bare Rh(111) slab, Ta atom (in Cl4Ta; bonded to 4 Cl, and to 3 Rh of the surface) of the adsorbed product of the step TaCl5 → TaCl4* + Cl*, at a coverage of 1.01/nm² / r2SCAN ΔSCF on r2SCAN+rVV10 geometries (remark: not checked against measurements; the product may have lower forms; less sure for a transition metal in a compound) / core-level Ta 4f7/2 binding-energy shift (relative to Ta bonded to 5 Cl in gaseous TaCl5, after adding the adsorbate-free surface's work function) -4.32 eV / initial-state part of the Ta 4f7/2 shift (relative to Ta bonded to 5 Cl in gaseous TaCl5, after adding the adsorbate-free surface's work function) -1.33 eV / final-state (screening) part of the Ta 4f7/2 shift (relative to Ta bonded to 5 Cl in gaseous TaCl5, after adding the adsorbate-free surface's work function) -2.99 eV
rutile tin(IV) oxide in P4_2/mnm, substitutional Ca impurity at the Sn site, charge +1, spin 3/2, about Cs symmetry, nucleus: Sn with 6 O at 1.97 to 2.14 Å, 2.14 Å from the atom with the most spin / HSE (remark: the ground state is unsure; the isotropic part lacks core polarization) / principal ¹¹⁹Sn hyperfine value (smallest in size) 34.1 MHz / principal ¹¹⁹Sn hyperfine value (middle in size) 36.6 MHz / principal ¹¹⁹Sn hyperfine value (largest in size) 40.9 MHz
gallium monoarsenide, substitutional Si impurity at the As site neighboring a vacant As site, total magnetic moment 0 μB for q = 0 and 1 μB for q = -1 / HSE (remark: one charge is never the lowest (negative U); other motions may carry the capture; such barriers missed their lab check, and real ones can be far lower) / Marcus capture barrier (hole capture at charge -1) 0.27 eV
pristine MgO(100), O atom (bonded to C, and to Mg of the surface; one of 2 alike) of intact adsorbed CoCp(CO)2, at a coverage of 0.71/nm² / PBEsol ΔSCF on r2SCAN+rVV10 geometries (remark: its lab check passed, but had no case like this; less sure, as electrons probably drifted into a level that the hole pulls down) / core-level O 1s binding energy (from the vacuum level of the adsorbate-free surface, calibrated to one measured line) 538.68 eV / core-level O 1s binding-energy shift (relative to the substrate's own line) 4.65 eV
amorphous In-Ga-O with In:Ga = 1:2, O atom (bonded to 2 In and 1 Ga; to 1 In and 2 Ga without the defect; 2.45 Å from the defect) at interstitial H (charge -1; as a hydroxyl; nearest metals Ga at 2.3 Å, Ga at 2.4 Å, Ga at 2.6 Å, Ga at 3.0 Å and In at 3.3 Å) / r²SCAN (remark: not checked against measurements; a learned potential made the glass; metals trap two of the electrons, and in HSE06 such forms are almost never as stable as charge +1; without the cell's charged background, about 0.2 eV higher per unit of positive charge; with the core hole its sign may differ) / initial-state O 1s binding-energy shift (relative to its element's mean in the defect-free film) -0.29 eV / initial-state O 1s binding-energy shift (relative to the same atom without the defect) -0.50 eV
clean (010) face of orthorhombic NiSi (Pnma, shortest axis b), C atom (bonded to N and 3 C) of intact adsorbed Ta(NtBu)(NEt2)3, at a coverage of 0.44/nm² / r2SCAN+rVV10 (remark: the thin slab distorts; the surface is metastable, as it has a lower form) / bond length C-N 1.44 Å / bond length C-C 1.53 Å / height above the adsorbate-free surface's top heavy atom 6.0 Å
interstitial H near the interface of SiO2 on Si(001), 0.5 Å into the Si from interface 1, bonded to 1 O at charge +1, bonded to 1 Si at charge -1 / TASK (remark: one site in one model; its depth differs with its charge; the same calculation in HSE06 missed its lab check) / effective correlation energy U (charge 0) 0.37 eV
monoclinic hafnium(IV) oxide, substitutional Lu impurity at the Hf site neighboring a substitutional Sc impurity at the Hf site, charge -1, spin 1/2, about C1 symmetry, nucleus: O with 2 Hf at 2.03 to 2.12 Å and 1 Sc at 2.06 Å, 2.73 Å from the atom with the most spin / HSE (remark: this charge is never the stable one) / isotropic ¹⁷O hyperfine coupling a -10.7 MHz / axial ¹⁷O hyperfine coupling b (A∥ = a + 2b) -9.70 MHz / quadrupole coupling eQVzz/h of ¹⁷O -1.06 MHz / field-gradient asymmetry η 0.60 / net spin on the atom (in its Voronoi cell) 0.056 electrons / net s spin on the atom (in its PAW sphere) 0.002 electrons
the reaction Ir(CH2CHCH2)3* → Ir(CH2CHCH2)2* + CH2CHCH2* on Ir(111) precovered with 7.4 O per nm², 1.61 nm² cell / harmonic transition-state theory on RPBE//rev-vdW-DF2 (remark: any barrier to entering the layer is left out; may be too fast, as any rise to the separated fragments isn't counted) / log10 of the reaction probability per collision from the gas (300 °C, if the layer doesn't block it) -14.0
(Ca, Zr) co-doped layered hexagonal AlN with 16.7% Ca and 16.7% Zr on the cation sites, layers held flat, epitaxial constraint: wurtzite-phase (0001), biaxial strain 0%, single quasirandom configuration, Al32Ca8Zr8N48 / r2SCAN+rVV10 / effective coordination number of N 3.2 / mean bond length of N 1.904 Å
(0001)-oriented α-Al2O3 with its surface hydroxylated to 15.3 bridging OH per nm², C atom (bonded to 3 H and O; one of 4 alike) of intact adsorbed Zr(OMe)4, at a coverage of 0.73/nm² / r2SCAN on r2SCAN+rVV10 geometries / Bader charge of C (ground state) 0.56 e / Bader charge of C (with the core hole, counting its charge) -0.53 e / adsorbate's gain of Bader electrons with the core hole (which overstates the charge transfer) 0.10 / range of the initial-state C 1s shifts over the like atoms (highest less lowest) 0.17 eV
β-trisilicon tetranitride in P6_3/m, substitutional Ge impurity at the Si site, charge state -2, Ge relaxed off-center, resembling an interstitial–vacancy pair / HSE06 (partly with r2SCAN force constants) + T-matrix (remark: not checked against measurements; the defect's scattering is probably a little low; a charged defect's resonance can depend on the cell's size; this method makes the pure crystal's conductivity far too high) / lowest resonant phonon-scattering frequency (sharp or broad, from the scattering phase shifts) 4.1 THz
amorphous oxide with a metal composition of In:Ga:Zn = 4:1:1, Ga atom (bonded to 4 O; 3.94 Å from the defect) at an O vacancy (charge +2; the missing O was bonded to 3 In; nearest metals In at 2.3 Å, In at 2.4 Å, In at 2.8 Å, In at 3.6 Å and In at 3.6 Å) / LAK on r2SCAN geometries (remark: such values missed their lab check; a learned potential made the glass; includes a lasting rearrangement of the glass) / quadrupole coupling C_Q of ⁷¹Ga 16.7 MHz
gaseous LuCl3, name: lutetium trichloride / binary-encounter-Bethe (BEB) theory on G0W0 levels//ωB97X-D3(BJ) (remark: not checked against measurements) / peak total electron-impact ionization cross section 14.1 Å² / electron energy at the peak of the ionization cross section 73 eV
α-cristobalite SiO2(101) slab bearing 4.9 single silanols (≡Si-OH) per square nanometer of surface, band of the O-H stretch of hydrogen-bonded OH bonded to Si (one mode per cell) at the reacting site before the step Zn-O-H* + Hf(NMe2)4 → Zn-O-Hf(NMe2)3* + HNMe2 (earlier: ZnMe2 binds at O-H and loses Me as CH4, then H2O replaces the grafted group's Me with OH, releasing CH4), A_cell = 1.6 nm² / rev-vdW-DF2 (remark: not checked against measurements) / infrared intensity (per cell, field normal to the surface) 300 km/mol
N vacancy in the vicinity of the a-Si3N4/a-Al2O3 interface, at a depth of 1.8 Å in amorphous Si3N4 from interface 2, 3-fold coordinated by Si / HSE (remark: one site in one model; the glass itself may hold the carrier; this method missed its lab check) / transition level above valence band of amorphous Si3N4 (+3/+1) 0.90 eV / transition level below conduction band of amorphous Si3N4 (+3/+1) 3.54 eV / transition level above valence band of amorphous Al2O3 (+3/+1) 3.04 eV / transition level below conduction band of amorphous Al2O3 (+3/+1) 2.40 eV
bixbyite diindium trioxide, substitutional Ga impurity at the In site neighboring a substitutional N impurity at the O site, charge +2, spin 1/2, on the In site with 6 O at a mean 2.19 Å, about C1 symmetry, nucleus: In with 5 O at 2.10 to 2.17 Å, 3.04 Å from the atom with the most spin / HSE / quadrupole coupling eQVzz/h of ¹¹⁵In 328 MHz / field-gradient asymmetry η 0.17 / net spin on the atom (in its Voronoi cell) 0.010 electrons / net s spin on the atom (in its PAW sphere) -0.001 electrons / net p spin on the atom (in its PAW sphere) 0.002 electrons / net d spin on the atom (in its PAW sphere) 0.003 electrons
non-centrosymmetric orthorhombic Pca21 ZrO2 co-substituted with N on 3.12% of the anion positions and H on 3.12% of the anion positions, zero stress, Zr32O60N2H2 supercell, lowest-energy unconstrained polarization switching path found for 32 formula units / r2SCAN+rVV10 / volume per cation site (at the transition state) 33.92 Å³ / computed band gap (at the transition state) 4.02 eV
aqueous cleavage of the Si-As bond of SiF3-AsH2 (a cluster model of arsenic-doped silicon) by water, associative reaction in pure water with 3 more waters included explicitly / r2SCAN-D4/SMD//B3LYP-D4 (remark: this method missed its lab check; in ωB97M-V/SMD it lies below a neighboring minimum, so is no barrier from that side) / Gibbs energy of the first transition state relative to the separated reactants (Si-O forms, 25 °C) 26.3 kJ/mol / Gibbs energy of the second transition state relative to the separated reactants (H transfer, 25 °C) 5.8 kJ/mol
amorphous oxide with a metal composition of In:Ga:Zn = 10:1:1, 6 Ga atoms, undefected host, quenched structure no. 7 / HSE06 on r2SCAN geometries (remark: such values missed their lab check; a learned potential made the glass) / mean size of the quadrupole coupling C_Q of ⁷¹Ga (over all) 15.1 MHz / mean size of the quadrupole coupling C_Q of ⁷¹Ga (over the 4 bonded to 4 O) 13.6 MHz
4H-SiC in P63mc, B on Si's site next to Mg on Si's site, 4H polytype, charge -2, spin 1/2, on the quasi-cubic site of Si and the quasi-cubic site of Si, about C1 symmetry, nucleus: Si with 4 C at 1.87 to 1.91 Å, 1.88 Å from the atom with the most spin / r2SCAN on HSE06 geometries (remark: the isotropic part lacks core polarization) / isotropic ²⁹Si hyperfine coupling a 28.6 MHz / axial ²⁹Si hyperfine coupling b (A∥ = a + 2b) 0.97 MHz
amorphous oxide with a metal composition of In:Ga:Zn = 3:1:1, O atom (bonded to 3 In and 1 Zn; 3.14 Å from the defect) at interstitial H (charge -1; as H on metal; nearest metals In at 1.9 Å, In at 2.0 Å, Zn at 2.7 Å, Ga at 2.9 Å and In at 3.4 Å) / HSE06 on r2SCAN geometries (remark: such values missed their lab check; a learned potential made the glass; usually not the lowest form at this charge) / quadrupole coupling C_Q of ¹⁷O -1.63 MHz
bond scission in SiI3OCH3* yielding SiI2OCH3* + I* on Si-terminated HfSi(210) (axes chosen so that b < c < a) / r2SCAN+rVV10//rev-vdW-DF2 (remark: the same calculation in rev-vdW-DF2 missed its lab check; it probably has a faster way to split) / energy of the transition state relative to the gas-phase reactant -2.49 eV
La2O3 glass, reaction La-O + HBr → La-Br + H-O of one molecule with one La-O bond, for one 2.41 Å bond chosen as representative, with 6 O around the La under attack and 4 La around the leaving O, at 95°, 98° and 110° to the bond / PBE0-D3(BJ) on r2SCAN+rVV10 geometries (remark: the same calculation in r2SCAN+rVV10 missed its lab check on reaction energies; a learned potential made the glass; other bonds change too; the search is unsure in glasses with a metal; the molecule falls apart with no barrier; the attacked bond doesn't fully break) / reaction energy (from the free gas and the empty glass, negative if favourable) -1.36 eV
β-gallium sesquioxide, substitutional Mg impurity at the Ga site neighboring a substitutional Si impurity at the Ga site, charge +1, spin 1/2, on the Ga site with 4 O at a mean 1.84 Å and the Ga site with 6 O at a mean 2.00 Å, about C1 symmetry, nucleus: O with 2 Ga at 1.92 to 2.09 Å and 1 Mg at 2.14 Å, with the most spin / HSE / isotropic ¹⁷O hyperfine coupling a -51.9 MHz / axial ¹⁷O hyperfine coupling b (A∥ = a + 2b) -130 MHz / quadrupole coupling eQVzz/h of ¹⁷O -14.2 MHz / field-gradient asymmetry η 0.39 / net spin on the atom (in its Voronoi cell) 0.882 electrons / net s spin on the atom (in its PAW sphere) 0.013 electrons
Ta2AlC in P63/mmc, F migration by the interstitial mechanism, in the fastest direction, within the (001) plane, under 1 bar each of HF and H2, as if the solution stayed dilute and no compound formed / RPBE + harmonic transition-state theory on rescaled r2SCAN geometries and vibrations (remark: not checked against measurements; one saddle of the network is mostly a move of host atoms, with an assumed prefactor) / log10 of the permeability in atoms/(m s) (100 °C) -13.2 / log10 of the permeability in atoms/(m s) (400 °C) 0.6 / log10 of the permeability in atoms/(m s) (800 °C) 7.0
Si0.5Ge0.5(100) surface with OH bound to the Si atom and H to the Ge atom of each dimer, on alternating sides of the row, C atom (in C8H25N4Zr; bonded to 3 H and N; one of 8 alike) of reacted Zr(NMe2)4 (turned into C8H25N4Zr (with H from the slab, on O)), at a coverage of 0.82/nm² / PBEsol ΔSCF on r2SCAN+rVV10 geometries (remark: its lab check passed, but had no case like this; one random arrangement of the alloy; other products may be lower) / core-level C 1s binding energy (from the vacuum level of the adsorbate-free surface, calibrated to one measured line) 290.25 eV
amorphous In-Ga-O with In:Ga = 1:5, O atom (bonded to 3 Ga; 3.85 Å from the defect) at interstitial H (charge -1; as a hydroxyl; nearest metals Ga at 2.3 Å, Ga at 2.5 Å, Ga at 2.6 Å, Ga at 2.7 Å and Ga at 2.7 Å) / HSE06 on r2SCAN geometries (remark: such values missed their lab check; a learned potential made the glass; metals trap two of the electrons, and in HSE06 such forms are almost never as stable as charge +1; includes a lasting rearrangement of the glass) / quadrupole coupling C_Q of ¹⁷O 4.69 MHz
amorphous Ta2O5 surface with OH at an areal density of 4.7 nm⁻², O atom (in C3H8AlO2; bonded to C and Al; accepting an H bond from O) of the adsorbed product of the step O-AlMe(OiPr)* + H2O → O-Al(OH)(OiPr)* + CH4 (earlier: AlMe2(OiPr) monomer binds at O-H and loses Me as CH4), at a coverage of 0.79/nm² / HSE06 ΔSCF on r2SCAN+rVV10 geometries (remark: not checked against measurements; one small patch, and a learned potential made the glass; the surface is metastable, as it has a lower form; the product may have lower forms) / core-level O 1s binding-energy shift (relative to O bonded to C and Al in gaseous AlMe2(OiPr)) -1.04 eV
tetragonal tantalum monophosphide in I4_1md, unsupported 2.85-nm-thick nanosheet with (001) faces, made, 20-atomic-layer slab, asymmetrically terminated, topmost layer Ta / r²SCAN (remark: this method missed its lab check on elements' work functions; magnetic here, unlike the bulk, perhaps spuriously) / work function (mean of the top and bottom faces) 4.76 eV
cyclo[CCHCHCHCH] adsorbed on Si-terminated PtSi(011) (axes b < a < c) precovered with 12.7 Pt per nm², lateral cell area: 1.58 nm² / rev-vdW-DF2 (remark: this method missed its lab check on clean surfaces; the surface itself rearranges; the layer rearranges into a lower form than its reference; an adsorbed state may be short-lived; the layer is metastable) / formation energy (against CH4(g) and H2(g)) 5.43 eV / change in adsorption energy from the clean surface (positive if weaker) 0.09 eV
chlorine at the Σ5 (310)[001] symmetric tilt grain boundary in bcc tungsten, solute coverage of one atom per 0.79 nm² / r²SCAN (remark: only its sign was checked against measurements) / Rice-Wang change in the work of separation per solute atom (negative if embrittling) (solute left where the cleavage finds it) -5.18 eV / change in the work of separation per area (solute left where the cleavage finds it) -1.05 J/m²